Task: estimate the r²SCAN result for SrPdPt2O6 in Cmmm.
Answer: hole effective mass along the a axis 1.1 m_e, m_h* (∥ c) 2.4 m_e and hole effective mass along b 5.2 m_e

Task: estimate the r²SCAN+rVV10 result for Y8As3Te4Se in R-3m.
Answer: centroid of the occupied Te 5s PDOS (E_F = 0) -12.54 eV, n(Te 5p) per atom summed over filled states 4.6, centroid of the occupied Te 5p PDOS (E_F = 0) -4.15 eV, n(Se 4p) per atom summed over filled states 4.6 and centroid of the occupied Se 4p PDOS (E_F = 0) -5.17 eV

Q: What does r²SCAN+rVV10 give for FrNbS4 in C2/c?
A: The main component V_zz of the EFG tensor at Fr is -9.00 ×10²¹ V/m², the Fr quadrupolar asymmetry parameter η_Q is 0.68, the main component V_zz of the EFG tensor at Nb is -3.64 ×10²¹ V/m², the Nb quadrupolar asymmetry parameter η_Q is 0.65, the abs(C_Q) for Nb is 28.1 MHz and the highest pure quadrupole resonance frequency of niobium is 4.53 MHz.

Q: What does r²SCAN give for HfTi4Sn in P6/mmm?
A: The single-crystal elastic constant C11 is 199 GPa, the single-crystal elastic constant C12 is 58.2 GPa, the single-crystal elastic constant C13 is 47.9 GPa, the single-crystal elastic constant C33 is 281 GPa and the single-crystal elastic constant C44 is 43.8 GPa.

Task: estimate the r²SCAN result for LaIrSbO6 in P312.
Answer: electron band mass 6.90 m_e

Q: What does r²SCAN shifted to the HSE06 gap+SOC give for TaCu3Po2Se2 in Cmm2?
A: The calculated offset of the absorption onset above the band gap is 0.67 eV, the energy at which direct absorption first reaches 10 per micrometre is 2.31 eV, the coefficient of direct absorption for 589 nm light is 3.8 per μm and the η_max of an ideal 0.5 μm thick solar cell (direct transitions only) is 13.8 %.

Task: estimate the r²SCAN result for Sr3AlHO4 in I4/mcm.
Answer: K/G 1.54, longitudinal wave velocity 6.11 km/s, shear wave velocity 3.60 km/s, mean sound velocity v_m 3.99 km/s, Debye temp. 492 K and κ_ph,min 1.3 W m-1 K-1

Q: What does r²SCAN give for Pd6CuZn2 in P42/mnm?
A: The σ_abs/V for a small spherical nanoparticle in water at λ = 400–700 nm is 18 μm²/μm³ and the σ_abs/V for a small spherical nanoparticle in water at λ = 700–1350 nm is 4.4 μm²/μm³.